Simulation summary

We ran LDA on Co4B3 (C2/c) and found that its average of the 5 shortest interatomic distances from the Co site is 2.061 angstrom.